[HSE06] In₄Ga₃Te₆Se (P-1) (remark: doubtful: it includes the strain energy of another functional's geometry): energy of formation = -0.3 eV/atom